Al7 In1 N8 [No. 8], Ni substituting for Al, an ordered alloy, on the 2a site with 4 N neighbours at a mean 1.91 Å by DFT (r2SCAN) → shortest Ni–N bond length, q = -1 2.01 Å, displacement of Ni from the lattice site in charge state -1 0.03 Å, shortest Ni–N bond length, q = -2 1.99 Å, displacement of Ni from the lattice site in charge state -2 0.37 Å